{"compound": "Rh at the Σ13 (510)[001] STGB in bcc Mo", "system": "substituting on the most open Mo site, one solute atom per 0.76 nm²", "method": "r2SCAN meta-GGA", "remark": "this method missed its lab check", "impurity segregation energy with respect to the substitutional position in bulk Mo (negative = attractive) [eV]": -0.66}
{"compound": "reconstructed adsorbate-free β-Si3N4(0001)", "system": "one impact of a neutral 35 eV Ar atom, incident along the normal, aimed at a point 0.1 Å from the highest Si atom, on a line that passes 0.10 Å from Si 0.6 Å below the top and 1.66 Å from N at the top, slab at 0 K", "method": "r²SCAN molecular dynamics", "remark": "not checked against measurements; one trajectory, not a mean", "number of the slab's bonds left broken between the atoms that remain, after relaxing": 2, "number of bonds newly made in the slab between the atoms left, after relaxation": 0.00}
{"compound": "hydroxylated m-ZrO2(-111) slab with 4.5 bridge-bonded OH per nm² of surface", "system": "F atom (in CF; bonded to C) of reacted CF2 (split into CHFO (with OH from the slab, on Zr) and F (on Zr)), coverage 0.75 per nm²", "method": "r²SCAN ΔSCF on r²SCAN+rVV10 geometries", "remark": "not checked against measurements; other products may be lower; less sure, as electrons probably drifted into a level that the hole pulls down", "ΔBE(F 1s) vs. F bonded to C in CF2(g) [eV]": -2.07, "final-state relaxation contribution to the F 1s chemical shift from fluorine bonded to carbon in the free CF2 molecule [eV]": -2.08}
{"compound": "monoclinic gallium sesquioxide", "system": "pair made of chlorine substituting for oxygen and iron substituting for gallium, in its lowest form at each charge", "method": "HSE06 hybrid DFT", "remark": "not checked against measurements", "relaxation volume in charge state 0 [Å^3]": 13.7}
{"compound": "bare hexagonal La2O3(0001) surface", "system": "F atom (bonded to 3 La of the surface) of reacted HF (split into F (on La) and H (on O)), coverage 0.83 per nm²", "method": "r²SCAN ΔSCF on r²SCAN+rVV10 geometries", "remark": "not checked against measurements; other products may be lower; a little less sure, as it converged slowly", "ΔBE(F 1s) vs. F bonded to H in HF(g) [eV]": -6.31, "final-state relaxation contribution to the F 1s chemical shift from fluorine bonded to hydrogen in the free HF molecule [eV]": -3.83}
{"compound": "amorphous GaZnO_x (Ga/Zn = 5/1)", "system": "O atom (bonded to 3 Ga; 3.35 Å from the defect) at interstitial H (charge +1; as a hydroxyl; nearest metals Ga at 2.4 Å, Ga at 2.4 Å, Ga at 2.4 Å, Ga at 2.5 Å and Ga at 2.9 Å)", "method": "HSE06 on r²SCAN geometries", "remark": "such values missed their lab check; a learned potential made the glass", "¹⁷O C_Q [MHz]": 5.57}
{"compound": "gas-phase ion-pair formation e⁻ + BMe2(acac) → BMe(acac)⁺ + CH3⁻ + e⁻", "system": "acac: acetylacetonato", "method": "ωB97M-V//ωB97X-D3(BJ)", "remark": "not checked against measurements", "reaction threshold energy from thermochemistry at 0 K [eV]": 8.01}
{"compound": "gas-phase dissociative electron attachment e⁻ + SbH(tBu)2 → SbH(tBu)⁻ + tBu", "method": "PBE0-D3(BJ)//ωB97X-D3(BJ)", "remark": "not checked against measurements", "reaction threshold energy from thermochemistry at 0 K [eV]": 0.74}
{"compound": "RhSi (rhodium monosilicide)", "space_group": "Pnma", "system": "random distribution of interstitial oxygen, 12.0 per 100 lattice sites, atoms at rest, averaged over directions", "method": "PBEsol + Kubo-Greenwood", "remark": "not checked against measurements; the true value may be far higher, owing to localization; the host has few or slow carriers, so it may be off severalfold; a cell changed shape, which a film might not allow", "residual resistivity ρ0 [micro-ohm cm]": 303, "residual electrical resistivity normalized by defect concentration [μΩ cm per % of sites]": 25}
{"compound": "isolated nickel adatom on the (111) surface of aluminum subjected to 1.5% tensile biaxial strain", "method": "r²SCAN+rVV10", "remark": "this method missed its lab check on metal adatoms", "adsorption energy relative to the free atom (negative = bound) [eV]": -3.947}
{"compound": "gas-phase dissociative electron attachment e⁻ + SnMe3(O2CH) → SnMe2(O2CH) + CH3⁻", "method": "CCSD(T)//ωB97X-D3(BJ)", "remark": "not checked against measurements", "reaction threshold energy from thermochemistry at 0 K [eV]": 2.97}
{"compound": "hydroxylated bixbyite In2O3(111), with 3.4 bridging OH per nm²", "system": "reaction O-H* + GaCl3 → O-GaCl2* + HCl (first ligand exchange), 1.78 nm² cell", "method": "r²SCAN+rVV10", "remark": "other bonds change too; the saddle covers only part of the step", "ZPE correction to the activation barrier, relative to the adsorbed state [eV]": -0.09, "zero-point vibrational energy (ZPVE) correction to the TS energy, relative to the separated reactants [eV]": -0.04}
{"compound": "amorphous Ga-Zn oxide (Ga:Zn = 1:5)", "system": "O atom (bonded to 1 Ga and 2 Zn; 2.75 Å from the defect) at an O vacancy holding one H (charge +1; as H on metal; the missing O was bonded to 1 Ga and 3 Zn; nearest metals Ga at 1.7 Å, Zn at 2.0 Å, Zn at 2.3 Å, Zn at 2.4 Å and Zn at 3.4 Å)", "method": "HSE06 on r²SCAN geometries", "remark": "such values missed their lab check; a learned potential made the glass", "¹⁷O C_Q [MHz]": 4.96}
{"compound": "α-aluminum(III) oxide", "system": "osmium substituting for aluminum, charge +2, spin 3/2, about C3 symmetry, nucleus: Al with 6 O at 1.80 to 2.07 Å, 2.9 Å from the atom with the most spin, mean of 3 alike", "method": "HSE06 hybrid DFT", "remark": "the isotropic part lacks core polarization", "smallest-magnitude principal value of the ²⁷Al hyperfine tensor [MHz]": 4.78, "intermediate-magnitude principal value of the ²⁷Al hyperfine tensor [MHz]": 4.94, "principal ²⁷Al hyperfine coupling of largest magnitude [MHz]": 7.69}
{"compound": "fluorinated anatase TiO2(101), with 5.2 terminal F and 5.2 bridging F per nm², after adsorbing 1.7 HF per nm²", "system": "reaction HF(g) → HF(surface, split or whole), 1.16 nm² cell", "method": "RPBE//r²SCAN+rVV10", "remark": "not checked against measurements; a rebuilt layer, which a real surface needn't reach", "integral reaction energy at this coverage, averaged from zero coverage [eV]": -0.42, "average reaction energy from 0.9 per nm² to this coverage [eV]": -0.92}
{"compound": "amorphous InGaZnO_x (In/Ga/Zn molar ratio 2/1/3)", "system": "O atom (of a hydroxyl; neighbours Zn at 2.05 Å (which has 5 O), Zn at 2.06 Å (5 O), In at 2.21 Å (6 O); H at 0.985 Å; 0.98 Å from the defect) at interstitial H (charge -1; as a hydroxyl; nearest metals In at 2.3 Å, In at 2.5 Å, Zn at 2.5 Å, Zn at 2.6 Å and Zn at 2.7 Å)", "method": "r2SCAN meta-GGA", "remark": "not checked against measurements; a learned potential made the glass; metals trap two of the electrons, and in HSE06 such forms are almost never as stable as charge +1; without the cell's charged background, about 0.2 eV higher per unit of positive charge; with the core hole its sign may differ", "initial-state ΔBE(O 1s) vs. the O mean in the defect-free film [eV]": 0.02, "initial-state O 1s core-level binding energy shift relative to the same atom in the defect-free structure [eV]": 0.77}
{"compound": "H loss from cyclo[C(CH3)CH2CH2CH2CH2]* to the surface, giving cyclo[C(CH3)CH2CH2CH2CH]* + H*, on Ir(100)", "method": "harmonic transition-state theory on RPBE//rev-vdW-DF2", "log10 of the forward rate constant in s⁻¹ at 200 °C": 10.2, "log10 of the forward rate constant in s⁻¹ at 300 °C": 10.7, "log10 of the forward rate constant in s⁻¹ at 400 °C": 11.0, "300 °C reverse rate constant per site at unit coverages, log10(k/s⁻¹)": 5.5}
{"compound": "Pca2₁ HfO2 with 6.25% Ca on cation sites, compensated by vacancies on 3.12% of O sites", "system": "(111) film at +2% biaxial strain, one quasi-random Hf30Ca2O62 cell, uniform polarization reversal with oxygen crossing the cation planes, through Pbcm", "method": "HSE06 on r²SCAN+rVV10 geometries", "remark": "not checked against measurements", "switching barrier Eb [meV per formula unit]": 181.3}
{"compound": "the reaction SiH2I2* → SiHI2* + H* on Si-terminated Mo3Si(110) precovered with 8.9 Cl per nm²", "system": "1.35 nm² cell", "method": "rev-vdW-DF2", "remark": "the barrier may be too high, as the path starts above the reactants' lowest state; the surface itself rearranges; the layer rearranges into a higher form than its reference, and a lower one may exist", "length of the breaking Si-H bond in the transition state [angstrom]": 1.75, "rigid-slab imaginary frequency at the first-order saddle point, given as a positive number [cm-1]": 18, "transition-state net Bader charge of the adsorbate [e]": -0.12, "ZPE correction to the forward barrier [eV]": -0.06}
{"compound": "2×1-reconstructed Si(100) slab with both atoms of every dimer singly H-terminated", "system": "C atom (in C4H10O2Sb; bonded to 3 H and C; one of 2 alike) of the adsorbed product of the step Si-H* + Sb(OEt)3 → Si-Sb(OEt)2* + EtOH, coverage 0.85 per nm²", "method": "r²SCAN+rVV10", "remark": "the product may have lower forms", "r(C-H) [angstrom]": 1.09, "C-C bond distance [angstrom]": 1.51, "height z (z = 0 at the top heavy atom of the adsorbate-free surface) [angstrom]": 4.0}
{"compound": "amorphous InGaZnO_x (In/Ga/Zn molar ratio 1/3/6)", "system": "O atom (bonded to 2 Ga and 1 Zn at 1.84 to 2.01 Å), defect-free, quenched sample 5", "method": "LAK on r²SCAN geometries", "remark": "such values missed their lab check; a learned potential made the glass", "¹⁷O C_Q [MHz]": 5.15}
{"compound": "Mo2C (molybdenum hemicarbide)", "space_group": "Pbcn", "system": "interstitial germanium (Ge_i) diffusion, axes a < c < b", "method": "optB86b-vdW on r²SCAN geometries", "remark": "not checked against measurements", "Em along [001] [eV]": 1.04, "migration energy for three-dimensional diffusion [eV]": 2.07, "dissolution energy of Ge at the rate-limiting saddle point (reference: bulk germanium) [eV]": 5.75}
{"compound": "gas-phase abstraction reaction between V(N(CH3)2)4 and CH3 producing V(CH3NCH2)(N(CH3)2)3 plus CH4", "method": "ωB97M-V//ωB97X-D3(BJ)", "Eckart tunneling correction factor for the highest transition state at 100 °C": 4.1, "Eckart tunneling correction factor for the highest transition state at 200 °C": 2.3, "Eckart tunneling correction factor for the highest transition state at 300 °C": 1.8, "Eckart tunneling correction factor for the highest transition state at 400 °C": 1.5}
{"compound": "cyclo[C(CHCH)CHCHCHCH]_ad → CHCHCHCHCCHCH_ad on the (100) surface of Rh", "method": "harmonic transition-state theory on optB88-vdW//rev-vdW-DF2", "remark": "the same calculation in rev-vdW-DF2 missed its lab check on barriers", "log10 of the forward rate constant in s⁻¹ at 200 °C": 2.0, "log10 of the forward rate constant in s⁻¹ at 300 °C": 4.0, "log10 of the forward rate constant in s⁻¹ at 400 °C": 5.3, "log10 kr (s⁻¹) for the reverse reaction at 300 °C": 7.2}